{"formula": "Cd7WAs16", "sg": "No. 23", "case": "(110) surface plane", "xc": "r2SCAN+rVV10", "remark": "perhaps lowered by a distortion", "γ_surf [J/m2]": 0.62}
{"formula": "RhMg4LiF12", "sg": "No. 109", "case": "(211) surface plane", "xc": "DFT-r2SCAN", "remark": "may be polar", "γ_surf [J/m2]": 0.83}
{"formula": "Ti3HfN4", "sg": "No. 221", "case": "(100) surface plane", "xc": "DFT-r2SCAN", "γ_surf [J/m2]": 1.51}
{"formula": "Zn2CuRhSb2", "sg": "No. 122", "case": "(103) surface plane", "xc": "r2SCAN+rVV10", "γ_surf [J/m2]": 1.16}
{"formula": "Zr3N4", "sg": "P63/m", "case": "(21-30) surface", "xc": "DFT-r2SCAN", "γ_surf [J/m2]": 1.17}
{"formula": "Al4La3SrO12", "sg": "No. 229", "case": "(211) surface plane", "xc": "DFT-r2SCAN", "γ_surf [J/m2]": 1.58}
{"formula": "Au2Pt3Mg3B", "sg": "No. 189", "case": "(21-30) surface plane", "xc": "DFT-r2SCAN", "γ_surf [J/m2]": 1.34}
{"formula": "Ta17SbN30", "sg": "No. 38", "case": "(101) surface plane", "xc": "DFT-r2SCAN", "γ_surf [J/m2]": 1.57}
{"formula": "BiSn4In", "sg": "No. 12", "case": "(310) surface plane", "xc": "RPBE", "γ_surf [J/m2]": 0.16}
{"formula": "Cd2HfO4", "sg": "P4122", "case": "(103) surface", "xc": "DFT-r2SCAN", "remark": "may be polar", "γ_surf [J/m2]": 1.25}
{"formula": "Ba2HfZrN4", "sg": "I-4", "case": "(100) surface", "xc": "DFT-r2SCAN", "γ_surf [J/m2]": 1.49}
{"formula": "GaVO2", "sg": "R-3m", "case": "(0001) surface", "xc": "DFT-r2SCAN", "γ_surf [J/m2]": 0.53}
{"formula": "BiZrPa", "sg": "No. 139", "case": "(001) surface plane", "xc": "DFT-PBEsol", "γ_surf [J/m2]": 0.80}
{"formula": "AlZnHgCuTe4", "sg": "No. 82", "case": "(110) surface plane", "xc": "r2SCAN+rVV10", "remark": "may be polar", "γ_surf [J/m2]": 0.49}
{"formula": "Ag2Tb5Sb", "sg": "No. 69", "case": "(001) surface plane", "xc": "r2SCAN+rVV10", "γ_surf [J/m2]": 1.12}
{"formula": "Al17P18H3", "sg": "No. 8", "case": "(010) surface plane", "xc": "DFT-r2SCAN", "γ_surf [J/m2]": 0.85}